Simulation summary

| compound | symmetry | system | method | remark | result |
|---|---|---|---|---|---|
| Lu5Si3 | P63/mcm | r2SCAN structure | LAK | - | ballistic conductance per area (across the (0001) plane) 0.227 ×10¹⁵ S/m²; ballistic conductance per area (across the (10-10) plane) 0.195 ×10¹⁵ S/m²; ballistic conductance per area (across the (11-20) plane) 0.196 ×10¹⁵ S/m²; ballistic conductance per area (across the (10-11) plane) 0.220 ×10¹⁵ S/m² |
| tetragonal Cd2 Ga2 Sr1 | I4/mmm | r²SCAN geometry | DFT (r2SCAN) | - | ballistic conductance per area (across the (001) plane) 0.592 ×10¹⁵ S/m²; ballistic conductance per area (across the (100) plane) 0.450 ×10¹⁵ S/m²; ballistic conductance per area (across the (110) plane) 0.455 ×10¹⁵ S/m²; ballistic conductance per area (across the (101) plane) 0.481 ×10¹⁵ S/m²; ballistic conductance per area (across the (111) plane) 0.467 ×10¹⁵ S/m² |
| ZrSi2-type LuGe2 | - | - | RPBE | not checked against measurements | ballistic conductance per area (across the (111) plane) 0.616 ×10¹⁵ S/m²; ballistic conductance per area (mean over all planes) 0.571 ×10¹⁵ S/m² |
| SrAl2Ge2 | P-3m1 | r2SCAN structure | r²SCAN + spin-orbit coupling | its Fermi surface is small, so slight doping could change this greatly; it has a gap, or nearly one, in some functional, so may be no metal | ballistic conductance per area (across the (0001) plane) 0.0185 ×10¹⁵ S/m²; ballistic conductance per area (across the (10-10) plane) 0.0337 ×10¹⁵ S/m²; ballistic conductance per area (across the (11-20) plane) 0.0339 ×10¹⁵ S/m²; ballistic conductance per area (across the (10-11) plane) 0.0321 ×10¹⁵ S/m² |
| tetragonal Li2 Sr3 | P42/mnm | r²SCAN geometry | hybrid DFT (HSE06) | the structure isn't fully relaxed | ballistic conductance per area (across the (001) plane) 0.235 ×10¹⁵ S/m²; ballistic conductance per area (across the (100) plane) 0.234 ×10¹⁵ S/m²; ballistic conductance per area (across the (110) plane) 0.216 ×10¹⁵ S/m²; ballistic conductance per area (across the (101) plane) 0.247 ×10¹⁵ S/m²; ballistic conductance per area (across the (111) plane) 0.239 ×10¹⁵ S/m² |
| orthorhombic Ag1 Ca1 | Cmcm | r²SCAN meta-GGA geometry, axes labelled b, c, a from longest to shortest | LAK | - | ballistic conductance per area (across the (111) plane) 0.594 ×10¹⁵ S/m² |
| CaCu5-type YCu5 | - | - | LAK | not checked against measurements | ballistic conductance per area (across the (0001) plane) 0.978 ×10¹⁵ S/m²; ballistic conductance per area (across the (10-10) plane) 0.597 ×10¹⁵ S/m²; ballistic conductance per area (across the (11-20) plane) 0.629 ×10¹⁵ S/m²; ballistic conductance per area (across the (10-11) plane) 0.888 ×10¹⁵ S/m²; ballistic conductance per area (mean over all planes) 0.781 ×10¹⁵ S/m² |
| orthorhombic Al1 Ge1 Y1 | Cmcm | r²SCAN meta-GGA geometry, axes labelled b, c, a from longest to shortest | hybrid DFT (HSE06) | - | ballistic conductance per area (across the (111) plane) 0.398 ×10¹⁵ S/m² |
| KNa2 | P63/mmc | r2SCAN structure | LAK | a lower, magnetic state may exist | ballistic conductance per area (across the (0001) plane) 0.311 ×10¹⁵ S/m²; ballistic conductance per area (across the (10-10) plane) 0.312 ×10¹⁵ S/m²; ballistic conductance per area (across the (11-20) plane) 0.313 ×10¹⁵ S/m²; ballistic conductance per area (across the (10-11) plane) 0.328 ×10¹⁵ S/m² |
| cubic Al12 Re1 | Im-3 | r²SCAN geometry | DFT (r2SCAN) | - | ballistic conductance per area (across the (001) plane) 0.305 ×10¹⁵ S/m²; ballistic conductance per area (across the (110) plane) 0.322 ×10¹⁵ S/m²; ballistic conductance per area (across the (111) plane) 0.320 ×10¹⁵ S/m² |
| ScAg4 | I4/m | r2SCAN structure | DFT (PBEsol) | - | ballistic conductance per area (across the (001) plane) 0.446 ×10¹⁵ S/m²; ballistic conductance per area (across the (100) plane) 0.430 ×10¹⁵ S/m²; ballistic conductance per area (across the (110) plane) 0.454 ×10¹⁵ S/m²; ballistic conductance per area (across the (101) plane) 0.471 ×10¹⁵ S/m²; ballistic conductance per area (across the (111) plane) 0.484 ×10¹⁵ S/m² |
| rhombohedral Ca2 Ge1 Pd3 | R-3m | - | DFT (r2SCAN) | not checked against measurements | ballistic conductance per area (across the (0001) plane) 0.455 ×10¹⁵ S/m²; ballistic conductance per area (across the (10-10) plane) 0.302 ×10¹⁵ S/m²; ballistic conductance per area (across the (11-20) plane) 0.305 ×10¹⁵ S/m²; ballistic conductance per area (across the (10-11) plane) 0.321 ×10¹⁵ S/m²; ballistic conductance per area (mean over all planes) 0.365 ×10¹⁵ S/m² |
| CrB-type ZrAl | Cmcm | r²SCAN meta-GGA geometry, axes labelled b, c, a from longest to shortest | LAK | - | ballistic conductance per area (across the (001) plane) 0.407 ×10¹⁵ S/m²; ballistic conductance per area (across the (100) plane) 0.814 ×10¹⁵ S/m²; ballistic conductance per area (across the (010) plane) 0.399 ×10¹⁵ S/m²; ballistic conductance per area (across the (110) plane) 0.790 ×10¹⁵ S/m²; ballistic conductance per area (across the (101) plane) 0.713 ×10¹⁵ S/m²; ballistic conductance per area (across the (011) plane) 0.407 ×10¹⁵ S/m² |
| cubic Au1 In2 | Fm-3m | - | RPBE | not checked against measurements | ballistic conductance per area (across the (001) plane) 0.597 ×10¹⁵ S/m²; ballistic conductance per area (across the (110) plane) 0.623 ×10¹⁵ S/m²; ballistic conductance per area (across the (111) plane) 0.643 ×10¹⁵ S/m²; ballistic conductance per area (mean over all planes) 0.622 ×10¹⁵ S/m² |
| rhombohedral B6 Ni12 Sr1 | R-3m | r²SCAN geometry | LAK | - | ballistic conductance per area (across the (0001) plane) 0.532 ×10¹⁵ S/m²; ballistic conductance per area (across the (10-10) plane) 0.531 ×10¹⁵ S/m²; ballistic conductance per area (across the (11-20) plane) 0.520 ×10¹⁵ S/m²; ballistic conductance per area (across the (10-11) plane) 0.524 ×10¹⁵ S/m² |
| hexagonal Lu5 Pb3 | P63/mcm | r²SCAN geometry | DFT (r2SCAN) | - | ballistic conductance per area (across the (0001) plane) 0.214 ×10¹⁵ S/m²; ballistic conductance per area (across the (10-10) plane) 0.155 ×10¹⁵ S/m²; ballistic conductance per area (across the (11-20) plane) 0.158 ×10¹⁵ S/m²; ballistic conductance per area (across the (10-11) plane) 0.197 ×10¹⁵ S/m² |
| cubic Cd1 Ru1 Y4 | F-43m | r²SCAN geometry | r²SCAN + spin-orbit coupling | - | ballistic conductance per area (across the (001) plane) 0.115 ×10¹⁵ S/m²; ballistic conductance per area (across the (110) plane) 0.116 ×10¹⁵ S/m²; ballistic conductance per area (across the (111) plane) 0.116 ×10¹⁵ S/m² |
| hexagonal Cu1 Lu1 Sn1 | P63/mmc | r²SCAN geometry | r²SCAN + spin-orbit coupling | - | ballistic conductance per area (across the (0001) plane) 0.222 ×10¹⁵ S/m²; ballistic conductance per area (across the (10-10) plane) 0.338 ×10¹⁵ S/m²; ballistic conductance per area (across the (11-20) plane) 0.347 ×10¹⁵ S/m²; ballistic conductance per area (across the (10-11) plane) 0.329 ×10¹⁵ S/m² |
| orthorhombic Ir1 Nb1 | Pmma | - | r²SCAN + spin-orbit coupling | not checked against measurements; the lattice has imaginary phonons at 295 K in one or more functionals | ballistic conductance per area (across the (001) plane) 0.782 ×10¹⁵ S/m²; ballistic conductance per area (across the (100) plane) 0.628 ×10¹⁵ S/m²; ballistic conductance per area (across the (010) plane) 0.949 ×10¹⁵ S/m²; ballistic conductance per area (across the (110) plane) 0.951 ×10¹⁵ S/m²; ballistic conductance per area (across the (101) plane) 0.786 ×10¹⁵ S/m²; ballistic conductance per area (across the (011) plane) 0.972 ×10¹⁵ S/m² |
| Pt2Al | Pmma | r2SCAN structure, axes b < c < a | r²SCAN + spin-orbit coupling | - | ballistic conductance per area (across the (111) plane) 0.134 ×10¹⁵ S/m² |
| orthorhombic La1 Ni1 Si2 | Cmcm | r2SCAN-optimized geometry with lattice parameters c < a < b | r²SCAN + spin-orbit coupling | - | ballistic conductance per area (across the (001) plane) 0.587 ×10¹⁵ S/m²; ballistic conductance per area (across the (100) plane) 0.500 ×10¹⁵ S/m²; ballistic conductance per area (across the (010) plane) 0.359 ×10¹⁵ S/m²; ballistic conductance per area (across the (110) plane) 0.497 ×10¹⁵ S/m²; ballistic conductance per area (across the (101) plane) 0.533 ×10¹⁵ S/m²; ballistic conductance per area (across the (011) plane) 0.578 ×10¹⁵ S/m² |
| rock-salt zirconium(III) nitride | - | r²SCAN geometry | DFT (r2SCAN) | - | ballistic conductance per area (across the (001) plane) 1.06 ×10¹⁵ S/m²; ballistic conductance per area (across the (110) plane) 1.14 ×10¹⁵ S/m²; ballistic conductance per area (across the (111) plane) 1.17 ×10¹⁵ S/m² |
| tetragonal Co1 Ga8 Y2 | P4/mmm | r²SCAN geometry | DFT (r2SCAN) | - | ballistic conductance per area (across the (001) plane) 0.315 ×10¹⁵ S/m²; ballistic conductance per area (across the (100) plane) 0.586 ×10¹⁵ S/m²; ballistic conductance per area (across the (110) plane) 0.616 ×10¹⁵ S/m²; ballistic conductance per area (across the (101) plane) 0.566 ×10¹⁵ S/m²; ballistic conductance per area (across the (111) plane) 0.600 ×10¹⁵ S/m² |
| orthorhombic Lu1 Zn3 | Pnma | r2SCAN cell and atomic positions, with c > a > b | hybrid DFT (HSE06) | - | ballistic conductance per area (across the (001) plane) 0.324 ×10¹⁵ S/m²; ballistic conductance per area (across the (100) plane) 0.461 ×10¹⁵ S/m²; ballistic conductance per area (across the (010) plane) 0.527 ×10¹⁵ S/m²; ballistic conductance per area (across the (110) plane) 0.518 ×10¹⁵ S/m²; ballistic conductance per area (across the (101) plane) 0.457 ×10¹⁵ S/m²; ballistic conductance per area (across the (011) plane) 0.508 ×10¹⁵ S/m² |